Calculated properties

formula  system  functional  remark  result
amorphous SiO₂ surface with an OH density of 4.1 nm⁻²  reaction O-H* + hexyne → O-(hexyne·H)* (hexyne = 3-hexyne), 1.45 nm² cell  r2SCAN+rVV10  not checked against measurements; one patch of a glass that a learned potential made; the slab has a lower form  reaction energy (from the separated reactants to the adsorbed products, with the surface annealed) -1.53 eV
splitting of chemisorbed SiBr₃I into adsorbed SiBr₃ and an iodine adatom on Si-terminated C54-type TiSi₂(111)  -  optB88-vdW//rev-vdW-DF2  not checked against measurements  reaction energy (each species adsorbed separately) -1.20 eV
H elimination from cyclo[CH₂CH₂CHCHCH]* to give CpH* and H* on the Co/Si-terminated (110) facet of CoSi₂  -  optB88-vdW//rev-vdW-DF2  not checked against measurements  reaction energy (each species adsorbed separately) 0.02 eV
reaction MoCp(CO)2(NO)* → Mo(cyclo[CCHCHCHCH])(CO)2(NO)* + H* on Mo(110)  -  optB88-vdW//rev-vdW-DF2  this method puts whole depositions too far uphill; a ligand is bound by another atom than usual  reaction energy (each species adsorbed separately) -0.10 eV